compound & space group & system & theory & remark & result \\
\hline
As3Co4Mg2P & #38 & - & MACE-MPA-0 (machine-learned potential) & - & energy of formation -0.3 eV per atom \\
Ni2SbSn2 & #11 & - & HSE06 & - & density of states within about 0.2 eV of the Fermi level 0.318 states/eV per atom \\
Cu2NiSr & #160 & neutral copper vacancy (V_Cu) (site 1 of 2), supercell size: 32 atoms, reference: pure elements & PET-MAD-S 1.6 (machine-learned potential) & - & defect formation energy 1.5 eV \\
Se3Sr4Te & #139 & - & PBEsol & - & energy of formation -2.0 eV per atom \\
AuS2Tl(100) surface & #127 & slab thickness = 14.8 Å & PBEsol & - & surface energy 0.2 J/m² \\
HfIn6Rh4Sc5 & #38 & - & PBEsol+DMFT & - & calculated band gap 0.0 eV \\
Pt3In2 & P63/mmc & Si substituting for In (site 3 of 3), 1 in 16 & r2SCAN & - & lattice constant a 5.590 Å; lattice constant c 13.85 Å; mean distance from the doped site to its 9 nearest neighbours 2.756 Å; change in volume per atom -0.646 % \\
Na3NbSe4(001) surface & #217 & slab thickness = 11.0 Å & PBEsol & - & ionization potential 5.7 eV \\
Mg3Pd12Ag & P4/mmm & - & HSE06 & - & density of states within about 0.4 eV of the Fermi level 0.647 states/eV per atom \\
Cd5SeTe4 & Imm2 & (100) surface, 9.1 Å film & r2SCAN & - & electron affinity 3.8 eV \\
Hf3S2SeTe3 & #8 & neutral tellurium vacancy (V_Te) (site 3 of 3), supercell size: 27 atoms, reference: pure elements & r2SCAN+D3(BJ) & - & defect formation energy 3.3 eV \\
Ga5MoSc2(100) surface & #107 & slab thickness = 12.3 Å & r2SCAN & - & mean distance to the nearest neighbour 2.626 Å; distance between the film's outermost nuclei 11.72 Å; shortest distance between two atoms 2.497 Å \\
Mn2FeGa & F-43m & (110) surface, 6.0 Å film & HSE06 & - & calculated band gap 0.0 eV \\
Ge6Se5Te(010) surface & #8 & slab thickness = 5.9 Å & PBEsol & - & surface energy 0.4 J/m² \\
Si2Sn3 & #74 & neutral silicon vacancy (V_Si) (site 2 of 2), 30-atom host supercell & HSE06 & - & density of states within about 0.4 eV of the Fermi level 0.225 states/eV per atom \\
In2MnS6Zr2(010) surface & #12 & slab thickness = 10.9 Å & HISS & not the ground state & ionization potential 5.9 eV \\